Calculated properties

Sr₃PdP₄ in Immm, #71 | DFT-r2SCAN | bulk modulus K 62 GPa
Ca₂Pd₅In in I4/mmm, #139 | DFT-r2SCAN | bulk modulus K 104 GPa